DFT results

Al(dmap)(CH3)2 adsorbed on Al/Cu-terminated θ-CuAl2(101), dmap: 1-dimethylamino-2-propoxide / rev-vdW-DF2 / ΔE_ZPE,ads 0.03 eV / total net Bader charge summed over the adsorbate atoms -0.19 e / ΔWF on adsorption, 1.88 nm² per adsorbate -1.17 eV / upper end of the adsorbate's harmonic vibrational spectrum 3047 1/cm